DFT results

According to WC, Mg<sub>2</sub>Sr<sub>4</sub>SbAs<sub>3</sub> (space group Cm, no. 8) has an electron effective mass m* of 0.14 mₑ.